Computed values

monoclinic YScO₄ (Cm), Ca incorporated on the Y sublattice, 1-in-4 replacement by DD-r2SCANH -> calculated gap between filled and empty levels 0.000 eV, net spin moment of the cell 1 μB, largest spin moment on one atom 0.152 μB
rhombohedral CaPd₄Ga₂Al (R3̄m) by PET-MAD-S 1.6 (machine-learned potential) -> lowest optical phonon at the zone centre (negative if imaginary) 67.05 cm⁻¹
orthorhombic Cd₂Zn₃S₄Se (Imm2) by MACE-MPA-0+D3(BJ) (machine-learned potential) -> lowest optical phonon at the zone centre (negative if imaginary) 35.16 cm⁻¹
rhombohedral LaPdAuAg (R3m) by HSE06 -> density of states within about 0.2 eV of the Fermi level 0.333 states/eV per atom, mean Fermi velocity 6.656 10⁵ m/s
Cs2Sb (Pnma) by HSE06 -> calculated smallest direct gap 0.816 eV
1T-titanium disulphide, Br incorporated on the S sublattice, 1-in-18 replacement by rVV10 -> density of states within about 0.4 eV of the Fermi level 0.443 states/eV per atom
hexagonal zirconium monophosphide, Hf incorporated on the Zr sublattice, 1-in-16 replacement by r2SCAN -> lattice constant a 3.707 Å, lattice constant c 12.54 Å, mean distance from the doped site to its 6 nearest neighbours 2.634 Å, change in volume per atom -0.271 %
InCrS₃, Sb incorporated on the S sublattice (next to 1 Cr and 2 In) in a sheet, 1-in-12 replacement by HSE06 (remark: doubtful) -> work function 5.89 eV